When CO(ads) on RuAl(100) with Al termination is calculated with rev-vdW-DF2 (remark: this method missed its lab check), the E$_{ads}$ (negative if bound) is -0.86 eV and the formation energy E$_f$ with respect to gaseous CH$_4$, H$_2$O and H$_2$ is 1.89 eV.
When pyridine adsorbed on bare CoSi2(111), ending in a Si-Co-Si trilayer (coverage 0.91 per nm², intact) is calculated with vdW-DF2 (remark: not checked against measurements), the adsorption energy E$_{ads}$ (negative = exothermic) is -0.77 eV.
We ran r²SCAN+rVV10 on InI$_3$/hydroxylated α-Al$_2$O$_3$(0001), bridging OH density 15.3 nm⁻² (coverage 0.73 per nm², intact) (remark: not checked against measurements; counts from the monomer, though the vapour can be largely dimers) and found that its adsorption energy E$_{ads}$ (negative = exothermic) is -2.47 eV.
We ran ωB97M-V//r²SCAN+rVV10 on HF adsorbed on bare C(100)-(2×1), symmetric-dimer reconstruction (coverage 0.99 per nm², intact) (remark: the same calculation in r2SCAN+rVV10 missed its lab check) and found that its adsorption energy E$_{ads}$ (negative = exothermic) is -0.18 eV.
We ran optB88-vdW//rev-vdW-DF2 on atomic Cl adsorbed on Mo(111) (remark: the same calculation in rev-vdW-DF2 missed its lab check) and found that its E$_{ads}$ (negative if bound) is -4.38 eV and its ΔE$_{form}$ (ref. HCl(g) and H$_2$(g)) is -2.18 eV.
We ran ωB97M-V//r²SCAN+rVV10 on SiMe3F adsorbed on Si(100)-(2×1), with one OH and one H on each dimer, and every OH on the same side of the row (coverage 0.85 per nm², intact) (remark: not checked against measurements) and found that its adsorption energy E$_{ads}$ (negative = exothermic) is -0.47 eV.
When Si(CH$_3$)$_3$(OC(CF$_3$)(CHC(CF$_3$)(O))) on Cu(111) is calculated with RPBE//rev-vdW-DF2 (remark: the same calculation in rev-vdW-DF2 missed its lab check), the E$_{ads}$ (negative if bound) is 1.70 eV and the formation energy against CH$_4$(g), SiH$_4$(g), H$_2$O(g), HF(g) and H$_2$(g) is 13.81 eV.
We ran rev-vdW-DF2 on Al(CH$_3$)F$_2$ on Al/Co-terminated CoAl(110) (remark: this method missed its lab check; some starts fell apart, so it may be short-lived) and found that its E$_{ads}$ (negative if bound) is -1.67 eV and its formation energy w.r.t. Al(s) + CH$_4$(g) + HF(g) + H$_2$(g) is -3.73 eV.
We ran ωB97M-V//r²SCAN+rVV10 on NEt3 adsorbed on amorphous Si2N2O with 1.7 NH2, 3.4 OH and 3.4 NH per nm² (coverage 0.85 per nm², intact) (remark: not checked against measurements; one small patch, and a learned potential made the glass; the surface is metastable, as it has a lower form) and found that its adsorption energy E$_{ads}$ (negative = exothermic) is -0.85 eV.
When HCOOH over Ir(111) partly covered by a (2×2) O adlayer of one-quarter monolayer in fcc threefold hollows (coverage 0.98 per nm², intact) is calculated with vdW-DF2 (remark: not checked against measurements), the adsorption energy E$_{ads}$ (negative = exothermic) is -0.67 eV.
When adsorbed SiH$_3$(NiPr$_2$) on amorphous SiO$_2$ at an OH coverage of 4.1 groups per nm² (coverage 0.69 per nm², intact) is calculated with rev-vdW-DF2//r²SCAN+rVV10 (remark: the same calculation in r2SCAN+rVV10 missed its lab check; one small patch, and a learned potential made the glass; the surface is metastable, as it has a lower form; at best metastable, as a reacted form is lower in r2SCAN+rVV10), the adsorption energy E$_{ads}$ (negative = exothermic) is -0.82 eV.
When F atom adsorbed on Ru(0001) at an O precoverage of 11.8 nm⁻² (1.02 nm² cell) is calculated with rev-vdW-DF2 (remark: this method missed its lab check on clean surfaces), the E$_{ads}$ (negative if bound) is -3.49 eV and the ΔE$_{ads}$ relative to the clean surface (positive = weaker adsorption) is 0.79 eV.
We ran optB88-vdW//rev-vdW-DF2 on adsorbed Br$_2$ on Si-terminated tetragonal MoSi$_2$(112) (remark: the same calculation in rev-vdW-DF2 missed its lab check) and found that its E$_{ads}$ (negative if bound) is -1.49 eV and its ΔE$_{form}$ (ref. HBr(g) and H$_2$(g)) is -0.67 eV.
We ran RPBE on H$_2$O on bare TiN(111) (Ti termination) (coverage 1.08 per nm², intact) (remark: the same calculation in r2SCAN+rVV10 missed its lab check; the slab's magnetism is unchecked; at best metastable, as a reacted form is lower in r2SCAN+rVV10) and found that its adsorption energy E$_{ads}$ (negative = exothermic) is -0.47 eV.
When Hhfac adsorbed on Rh(111) (Hhfac: hexafluoroacetylacetone (enol)) is calculated with optB88-vdW//rev-vdW-DF2 (remark: the same calculation in rev-vdW-DF2 missed its lab check), the E$_{ads}$ (negative if bound) is -1.96 eV and the ΔE$_f$ [H$_2$O(g)/CH$_4$(g)/HF(g)/H$_2$(g) reference] is 7.58 eV.
We ran rev-vdW-DF2 on CH$_3$CHCH$_2$ on Ni(111) (remark: this method missed its lab check) and found that its E$_{ads}$ (negative if bound) is -1.11 eV and its ΔE$_{form}$ (ref. CH$_4$(g) and H$_2$(g)) is 1.72 eV.